First-principles data

TASK predicts that Y$_{2}$SnTe$_{4}$ (space group Cm) (external pressure of 1.5 GPa) (remark: doubtful) has a CBM effective mass of 0.42 m₀.
HSE06+D3(BJ) gives C$_{26}$H$_{20}$N$_{2}$O$_{4}$Se$_{4}$ (space group C2/c) a calculated lowest direct band-gap energy E$_{dir}$ of 1.709 eV.
DFT (PBEsol) gives Sn2TiGe3Se12 (space group P1) a calculated lowest direct band-gap energy E$_{dir}$ of 0.861 eV.
HSE06 hybrid DFT predicts that TaNb$_{3}$O$_{8}$F$_{4}$ (space group Pmm2) has a volume of 15 Å^3/atom.
rev-vdW-DF2 gives TiPtTe$_{4}$ (space group P2/m) a density of states within about 0.2 eV of the Fermi energy of 0.647 states/eV per atom.
r2SCAN meta-GGA predicts that ScZrNO$_{2}$ (space group Imma) has a CBM effective mass of 0.38 m₀.
HISS gives Cu$_{2}$MnZrS$_{4}$ (space group Fmm2) a volume of 21 Å^3/atom.
LDA (VWN) predicts that MnFePtNi9 (space group P4mm) has a net magnetization of 0.9 μB/atom.
r2SCAN+D3(BJ) predicts that C$_{11}$H$_{24}$Cl$_{6}$Tl$_{2}$Te$_{2}$ (space group P$\bar{1}$) has a CBM effective mass of 1.89 m₀.
PET-OMAD-S (machine-learned potential) gives Ta5Nb4 (space group Fmmm) a bulk modulus B$_{0}$ of 162 GPa.
r2SCAN meta-GGA gives CaCu$_{4}$As$_{2}$ (space group R$\bar{3}$m) a length of lattice vector a of 4.123 Å, a unit-cell parameter c of 22.67 Å, a ρ$_{calc}$ of 6.627 g cm⁻³, a mean nearest-neighbour distance of 2.520 Å, a shortest center-to-vertex distance in the As coordination polyhedron of 2.437 Å and a maximum distance from As to its first-shell neighbors of 2.441 Å.
SevenNet-l3i5 (machine-learned potential) gives Ba$_{6}$IrO (space group P$\bar{3}$1m) a volume of 53 Å^3/atom.